DFT results

Compound  System  Method  Remark  d(H–C) for the nearest C atom among the neighbours of H and of its original site [Å]  H–C bond-stretching force constant (closest C atom among the neighbours of H and of its original site) [eV/Å²]  d(H–C) for the 2nd–3rd closest C neighboring H or its starting site [Å]  H–C stretching force constant for the 2nd to 3rd nearest C atoms among the neighbors of H and of its initial site [eV/Å²]  H–C distance (4th nearest C among the neighbors of H and of its original site) [Å]  H–C stretching force constant for the 4th nearest C among the neighbors of H and of its initial site [eV/Å²]
diamond (carbon)  hydrogen on a lattice site, charge -1, 2 unpaired electrons, H relaxed off the site  PBEsol  its small supercell probably lowers the symmetry; from a small supercell, whose images affect the defect strongly  1.09  26.7  1.92  0.1  1.93  1.2